harmonic transition-state theory on rev-vdW-DF2 predicts that the reaction AlH3(N(CH3)3)* → AlH2(N(CH3)3)* + H* on Al/Ni-terminated NiAl(110) precovered with 2.4 dmap per nm² (1.64 nm² cell, dmap: 1-dimethylamino-2-propoxide) (remark: this method missed its lab check on clean surfaces' barriers; the layer has a lower arrangement that the search missed; may be too fast, as any rise to the separated fragments isn't counted) has a 200 °C forward rate constant, log10(k/s⁻¹) of 12.5, a 300 °C forward rate constant, log10(k/s⁻¹) of 12.7 and a 400 °C forward rate constant, log10(k/s⁻¹) of 12.8.